DFT-r2SCAN run on Zr-V-Ir compound Zr₂V₃Ir [P6₃/mmc] finished: C11 = 264 GPa, C12 = 124 GPa, C13 = 158 GPa, C33 = 267 GPa, C44 = 69.0 GPa
DFT-r2SCAN run on calcium silver germanide (Ca₄Ag₂Ge) [R-3m] finished: C11 = 63.1 GPa, C12 = 23.4 GPa, C13 = 20.2 GPa, C33 = 57.1 GPa, C44 = 22.7 GPa, C14 = 3.4 GPa
DFT-r2SCAN run on nickel boride (Ni₇B₃) [P6₃mc] finished: C11 = 347 GPa, C12 = 189 GPa, C13 = 208 GPa, C33 = 296 GPa, C44 = 85.0 GPa
DFT-r2SCAN run on AgAuZn4 [C2/m] finished: C11 = 154 GPa, C12 = 98.5 GPa, C13 = 80.3 GPa, C22 = 166 GPa, C23 = 97.5 GPa, C33 = 139 GPa
DFT-r2SCAN run on iron cobalt boride (Fe₃CoB₄) [Pm] finished: C11 = 430 GPa, C12 = 126 GPa, C13 = 126 GPa, C22 = 481 GPa, C23 = 188 GPa, C33 = 369 GPa
r²SCAN+rVV10 run on ClGaTe [Pnnm] finished: C11 = 47.1 GPa, C12 = 8.9 GPa, C13 = 20.4 GPa, C22 = 28.0 GPa, C23 = 7.1 GPa, C33 = 71.6 GPa
DFT-r2SCAN run on LaRu2Ge2 [I4/mmm] finished: C11 = 223 GPa, C12 = 109 GPa, C13 = 75.4 GPa, C33 = 171 GPa, C44 = 62.0 GPa, C66 = 92.3 GPa
DFT-r2SCAN run on W-Mo-Ru-Ir compound WMoRuIr [Pmmm] finished: C11 = 503 GPa, C12 = 254 GPa, C13 = 254 GPa, C22 = 454 GPa, C23 = 273 GPa, C33 = 447 GPa